| Crystal | Symmetry | System | Theory | Remark | Result |
|---|---|---|---|---|---|
| reaction of W(CH3)6 with SiH4 to form W(SiH3)(CH3)5 and CH4 in the gas phase | - | - | transition-state theory with Eckart tunneling on PBE0-D3(BJ)//ωB97X-D3(BJ) | not checked against measurements | base-10 logarithm of the limiting high-pressure rate constant k∞ in cm³ molecule⁻¹ s⁻¹ at 100 °C -21.1; base-10 logarithm of the limiting high-pressure rate constant k∞ in cm³ molecule⁻¹ s⁻¹ at 200 °C -19.7; base-10 logarithm of the limiting high-pressure rate constant k∞ in cm³ molecule⁻¹ s⁻¹ at 300 °C -18.8; base-10 logarithm of the limiting high-pressure rate constant k∞ in cm³ molecule⁻¹ s⁻¹ at 400 °C -18.0 |
| gaseous Ru(CO)2(PH3) | - | name: dicarbonyl(phosphine)ruthenium | binary-encounter-Bethe (BEB) theory on G0W0 levels//ωB97X-D3(BJ) | not checked against measurements | maximum total electron-impact ionization cross section 18.8 Å²; peak position of the electron-impact ionization cross section 74 eV |
| (100) slab in vacuum with 2 cation layers cleaved from bulk α-PbO2-type GeO2 (space group Pbcn) | - | orientation given in the axes of a 4.3 × 5.3 × 4.8 Å cell, both faces clean | r²SCAN+rVV10 | not checked against measurements; the film left that phase as it relaxed, and what it became depends on the search | effective coordination number in cation layer 1 from the surface, averaged over both faces 4.4 |
| hydroxylated α-Al2O3(0001) with 5.1 terminal and 5.1 bridging OH per nm² | - | etch step *Al + *OH + HBr(g) → *Al-Br + H2O(g) (HBr turning OH into H2O), 1.37 nm² supercell | rev-vdW-DF2//r²SCAN+rVV10 | not checked against measurements; other bonds change too | ΔE (separated reactants → separated products) -0.01 eV; E(adsorbed products) − E(separated reactants) -0.94 eV |
| tetragonal rutile stannic oxide | - | Ni_Sn defect, charge -2, spin 1, about D2h symmetry, nucleus: O with 2 Sn at 2.01 Å and 1 Ni at 2.08 Å, 2.08 Å from the atom with the most spin, mean of 2 alike | HSE | - | local p-channel spin population (PAW-sphere projection) 0.020 electrons |
| unbroken Si–Si bond near the interface of SiO2 with relaxed Si0.5Ge0.5(001) | - | 0.7 Å into the Si0.5Ge0.5 from interface 2, total charge 0, reaction: Si-Si + H2O → Si-OH + H-Si | r²SCAN + transition-state theory with a kT/h prefactor | one path at one site in one model; not checked against measurements | base-10 logarithm of the zero-point-corrected forward rate in s⁻¹ at 125 °C -6.8; base-10 logarithm of the zero-point-corrected forward rate in s⁻¹ at 400 °C 1.5; log10 of the ZPE-corrected reverse rate constant in s⁻¹ at 125 °C -5.5; log10 of the ZPE-corrected reverse rate constant in s⁻¹ at 400 °C 2.2 |
| In-Ga-O in the amorphous phase (In:Ga at. ratio 1:1) | - | O atom (bonded to 2 In and 1 Ga; 2.28 Å from the defect) at an O vacancy (charge +2; the missing O was bonded to 4 In; nearest metals In at 2.1 Å, In at 2.2 Å, In at 2.2 Å, In at 2.2 Å and Ga at 3.4 Å) | r²SCAN | such values missed their lab check; a learned potential made the glass | ¹⁷O NMR quadrupolar coupling parameter C_Q 6.56 MHz; electric field gradient asymmetry parameter 0.24 |
| outward migration of hydrogen at the Rh(211) stepped surface | - | surface coverage of 15.5 H atoms per nm², 11 per supercell, most weakly adsorbed atom going from its most favorable site no deeper than 2.15 Å to its most favorable surface site, the rest left on the surface | rev-vdW-DF2 | not checked against measurements | overall barrier height excluding zero-point energy 0.14 eV; ZPE(TS) − ZPE(IS) 0.07 eV; attempt frequency ν0 (T = 300 °C) 6.5e+12 s⁻¹ |
| amorphous In-Ga-Zn oxide (In:Ga:Zn = 3:2:1) | - | In atom (bonded to 6 O at 2.05 to 2.40 Å), defect-free, quenched sample 4 | r²SCAN | such values missed their lab check, which had only other elements; a learned potential made the glass | ¹¹⁵In quadrupolar coupling constant C_Q -236 MHz; electric field gradient asymmetry parameter 0.70 |
| GaN(10-10), with one NH2 on each top Ga and one H on each top N | - | etch step *Ga + *NH + HF(g) + NH3(g) → *Ga-F + *NH-H + NH3(g) (HF splitting its H-F bond over Ga and NH, with NH3 as the proton's relay), 0.99 nm² cell | HSE06-D3(BJ)//r²SCAN+rVV10 | - | computed energy gap Eg of the thin slab with its surface states prior to the reaction 3.57 eV; E_HOMO (slab, before reaction, vs. vacuum) -5.73 eV; E_LUMO (slab, before reaction, vs. vacuum) -2.15 eV |
| alpha-quartz SiO2 | P3221 | Sn on Si's site next to interstitial F, in its lowest form at each charge | HSE | not checked against measurements | lowest eigenvalue of the elastic dipole tensor in charge state -1, with the Fermi level at the VBM (positive for lattice expansion) 2.6 eV; middle of the three eigenvalues of the elastic dipole P, charge state q = -1, Fermi level pinned at the VBM, P > 0 for expansion 6.3 eV; largest eigenvalue of the defect force-dipole tensor at charge -1, with the Fermi level at the valence band edge (positive when the defect expands the lattice) 14.1 eV |
| borophosphosilicate glass (BPSG) with 3 B and 2 P atoms per 14 Si atoms (Si28B6P4O75 cell) | - | reaction P-O + HBr → P-Br + H-O of one molecule with one P-O bond, single representative site, bond length 1.56 Å, bond angle 138° at the leaving O, nearest neighbors 4 O for the attacked P and 1 P and 1 Si for the leaving O | r²SCAN on r²SCAN+rVV10 geometries | not checked against measurements; the glass is a bond-switching model | reactant complex energy with respect to the isolated molecule and the empty glass -0.23 eV |
| amorphous In-Ga oxide (In:Ga = 2:1) | - | Ga atom (bonded to 5 O; 2.47 Å from the defect) at an O vacancy (charge +2; the missing O was bonded to 2 In and 2 Ga; nearest metals In at 2.1 Å, Ga at 2.2 Å, In at 2.2 Å, Ga at 2.5 Å and Ga at 3.7 Å) | HSE06 on r²SCAN geometries | such values missed their lab check; a learned potential made the glass | ⁷¹Ga C_Q 18.3 MHz |
| elementary step Hf(NH2)Br2* → HfBr2* + NH2* on HfN(100) with mixed Hf/N termination | - | - | harmonic transition-state theory on RPBE//rev-vdW-DF2 | - | log10 of the rate constant of the forward reaction in s⁻¹ at 200 °C 2.6; log10 of the rate constant of the forward reaction in s⁻¹ at 300 °C 4.4; log10 of the rate constant of the forward reaction in s⁻¹ at 400 °C 5.7; common logarithm of the rate constant of the back reaction in s⁻¹ per site, at 300 °C and unit coverages 9.0 |
| gaseous GeO(OH) | - | name: hydroxooxogermanium | G0W0@ωB97X-D3(BJ)//ωB97X-D3(BJ) | not checked against measurements | binding energy of the occupied level numbered 1 from the HOMO, degenerate sets counted once 10.8 eV; binding energy of the occupied level numbered 2 from the HOMO, degenerate sets counted once 11.0 eV; binding energy of the occupied level numbered 3 from the HOMO, degenerate sets counted once 11.4 eV; binding energy of the occupied level numbered 4 from the HOMO, degenerate sets counted once 11.9 eV; binding energy of the occupied level numbered 5 from the HOMO, degenerate sets counted once 12.1 eV; binding energy of the occupied level numbered 6 from the HOMO, degenerate sets counted once 12.7 eV |
| (001) surface of SnF4 | - | reaction Sn(N2H4)* + N2H4(g) → Sn(N2H4)2* at a top Sn atom (originally bonded to 6 F), surface unit cell of 1.65 nm² | r²SCAN+rVV10 | not checked against measurements | energy of reaction for ligand uptake -1.31 eV |